elementary step *SiHF → *SiF + *H on the Ni/Si-terminated (010) facet of NiSi in the cell setting with b < a < c by optB88-vdW//rev-vdW-DF2 (remark: not checked against measurements) -> reaction energy at infinite separation of the adsorbed species -0.30 eV
the gas-phase dissociative ionization e⁻ + CoCp(vtms) → CoCp⁺ + SiMe3(vinyl) + 2 e⁻, vtms: vinyltrimethylsilane by PBE0-D3(BJ)//ωB97X-D3(BJ) (remark: not checked against measurements) -> thermodynamic threshold (T = 0 K) 8.68 eV
substrate-free ZrO2 film 6 cation layers thick, cut parallel to the (101) plane of the tetragonal P42/nmc crystal, indexed with a = 3.6 Å, b = 3.6 Å, c = 5.2 Å, no adsorbates, Ga-doped in the second cation layer, 2 Ga on Zr sites and 1 O vacancy per 45 Å² cell by r2SCAN on r2SCAN+rVV10 geometries (remark: not checked against measurements) -> ΔE_sol per Ga, β-Ga2O3 → m-ZrO2 0.558 eV per Ga, change in the vacuum level difference across the slab relative to the undoped slab (surface closer to the dopants minus surface farther away) -0.20 eV
β-Ga2O3 (C2/m) with substitutional Ta_Ga at a concentration of 3.2×10²¹ cm⁻³ (8.33% of Ga sites), uncharged dopants in a regular array, each next to 6 oxygen atoms, r2SCAN lattice as before doping, mirror-only site symmetry, SOC ignored by HSE06 on r2SCAN geometries (remark: not checked against measurements; dopant states pin the Fermi level, so the carrier count is an estimate) -> mean energy of the lowest majority-spin Ta d level in the conduction band above the valence band edge 5.78 eV, bottom edge of the lowest Ta d level (majority spin) in the CB relative to the VBM 5.56 eV, top of the lowest spin-majority Ta d-derived band in the CB, measured from the VBM 5.90 eV, occupancy of the lowest majority-spin Ta d resonance in the conduction band 33 %, percentage of the lowest majority-spin Ta d level in the conduction band residing on Ta 74 %
amorphous gallium-zinc oxide (1:1 Ga:Zn), Ga atom (with a share of the trapped electrons; neighbours O at 1.87, 1.92 and 1.94 Å; nearest metal Ga at 2.46 Å; 4.96 Å from the defect) at interstitial H (charge -1; as a hydroxyl; nearest metals Zn at 2.4 Å, Zn at 2.5 Å, Ga at 2.6 Å, Ga at 2.8 Å and Zn at 3.0 Å) by LAK on r2SCAN geometries (remark: such values missed their lab check; a learned potential made the glass; metals trap two of the electrons; includes a lasting rearrangement of the glass; the sign means little, as η is near 1) -> NQCC C_Q for Ga-71 27.6 MHz, η (EFG) 0.94
reaction Cu(hfac)(cod)* → Cu(CF3C(O)CC(CF3)O)(cod)* + H* on Al-terminated θ-CuAl2(001) precovered with 13.7 H per nm², 1.83 nm² cell, cod: 1,5-cyclooctadiene, hfac: hexafluoroacetylacetonate by harmonic transition-state theory on r2SCAN+rVV10//rev-vdW-DF2 (remark: the same calculation in rev-vdW-DF2 missed its lab check on clean surfaces' barriers; the surface itself rearranges; the layer rearranges into a higher form than its reference, and a lower one may exist; an adsorbed state may be short-lived; it may split as it lands; may include a further rebuilding of the surface; may be too fast, as any rise to the separated fragments isn't counted) -> log₁₀ of the forward rate constant k_f (s⁻¹) at 200 °C -23.1, log₁₀ of the forward rate constant k_f (s⁻¹) at 300 °C -16.9, log₁₀ of the forward rate constant k_f (s⁻¹) at 400 °C -12.5
hydroxylated α-cristobalite SiO2(101) (single silanols, 4.9 OH/nm²), N atom (in C7H13HfN2; bonded to 2 C and Hf; accepting an H bond from O) of the adsorbed product of the step O-Hf(C5H5)(NMe2)2* + NH3 → O-Hf(C5H5)(NH2)(NMe2)* + HNMe2 (earlier: HfCp(NMe2)3 binds at O-H and loses NMe2 as HNMe2), 0.61 nm⁻² coverage by HSE06 ΔSCF on r2SCAN+rVV10 geometries (remark: not checked against measurements; the product may have lower forms) -> core-level N 1s binding-energy shift relative to N bonded to 2 C and Hf in gaseous HfCp(NMe2)3, a mean over 3 such atoms 0.73 eV
As dangling bond backed by two Ga and one As, near the Al2O3/As-terminated GaAs(001) interface, 1.2 Å into the GaAs from interface 1, the upper As-terminated (001) face of GaAs against Al2O3, total charge 0, reaction: As• + HF → As-F + H by DFT-HSE06 (remark: one path at one site in one model; the dangling bond's spin starts on another atom; the released atom ends up bonded, not free; an end point may not be fully relaxed; more than one step, with one saddle converged; not checked against measurements) -> TS energy referenced to the separated reactants, neutral dangling bond and gas-phase HF 1.86 eV